Computed values

Crystal & Symmetry & Functional & Result \\
\hline
Ru$_{2}$PrB$_{2}$ & Fddd & r²SCAN & shortest Ru–B bond length 2.08 angstrom; shortest Pr–B bond length 2.93 angstrom \\
Al$_{2}$CaBa & Cmcm & r²SCAN & smallest aluminum–aluminum separation d$_{min}$ 2.59 angstrom; shortest Ca–Al bond length 3.24 angstrom; shortest Ba–Al bond length 3.63 angstrom \\
Ti$_{3}$Am$_{2}$O$_{8}$ & C2/m & r²SCAN+U & shortest Ti–O bond length 1.94 angstrom; shortest Am–O bond length 2.35 angstrom \\
Ti3Ag & Pm-3n & r²SCAN & smallest titanium–titanium separation d$_{min}$ 2.56 angstrom; shortest Ti–Ag bond length 2.87 angstrom \\
TlIrS$_{2}$O$_{8}$ & P$\bar{3}$ & r²SCAN & shortest S–O bond length 1.46 angstrom; shortest Ir–O bond length 2.04 angstrom; shortest Tl–O bond length 2.95 angstrom \\
Ga$_{2}$RuNi & P4/mmm & r²SCAN & shortest Ni–Ga bond length 2.55 angstrom; shortest Ru–Ga bond length 2.55 angstrom \\
Pd5Zn2P & Pbam & r²SCAN & shortest Pd–P bond length 2.34 angstrom; shortest Pd–Zn bond length 2.56 angstrom \\
Cu$_{3}$Pd$_{2}$Sr & P6/mmm & r²SCAN & shortest Pd–Cu bond length 2.59 angstrom; shortest Sr–Pd bond length 3.03 angstrom \\
LaNi3PdB & P6/mmm & r²SCAN & shortest Ni–B bond length 2.03 angstrom; shortest Ni–Pd bond length 2.66 angstrom; shortest La–Ni bond length 2.93 angstrom; shortest La–Pd bond length 2.98 angstrom \\
InPdCa$_{2}$ & R3m & r²SCAN+rVV10 & shortest Pd–In bond length 2.78 angstrom; shortest Ca–Pd bond length 3.13 angstrom; smallest calcium–calcium separation d$_{min}$ 3.23 angstrom \\
Pd$_{2}$NiGe$_{4}$ & R$\bar{3}$m & r²SCAN & shortest Ni–Ge bond length 2.45 angstrom; shortest Pd–Ge bond length 2.51 angstrom \\
Ca3Ga3Si2 & Cmcm & r²SCAN & smallest gallium–gallium separation d$_{min}$ 2.37 angstrom; shortest Ga–Si bond length 2.41 angstrom; shortest Ca–Ga bond length 3.05 angstrom; shortest Ca–Si bond length 3.08 angstrom \\